Computed values

Compound  System  Functional  Bader atomic charge of Ni [e]  Total Bader charge of the ligands [e]  Outward shift of the Ni atom [Å]  Shortest Ni–surface bond length [Å]  Remaining back-bond count of the Ni atom to the surface
NiCl₂(101̄4) slab  top Ni atom (originally bonded to 5 Cl) carrying 1 dmpe (dmpe = 1,2-bis(dimethylphosphino)ethane), 1.44 nm² cell  r²SCAN+rVV10  1.00  0.49  0.29  2.36  5